Simulation summary

Crystal  Method  Density [g/cm³]  Mean distance to the nearest neighbour [Å]  Lattice constant a [Å]  Mean distance from the Bi site to its 6 nearest neighbours [Å]  lab value
simple cubic elemental bismuth  PBE  9.859  3.277  3.277  3.277  Bi (trigonal, R-3m): density = 9.75 g/cm³ (298 K)